formula & theory & remark & AF thermal conductivity at 100 K [W m-1 K-1] & AF thermal conductivity at 150 K [W m-1 K-1] & AF thermal conductivity at 200 K [W m-1 K-1] & AF thermal conductivity at 250 K [W m-1 K-1] & AF thermal conductivity at 400 K [W m-1 K-1] & AF thermal conductivity at 500 K [W m-1 K-1] \\
\hline
non-crystalline Al$_{0.38}$Y$_{0.32}$Si$_{0.3}$O$_{1.348}$N$_{0.201}$ & r²SCAN+rVV10 & a learned potential made the glass; this method failed its lab check; its conductivities tend to be low & 0.440 & 0.626 & 0.757 & 0.851 & 1.01 & 1.06 \\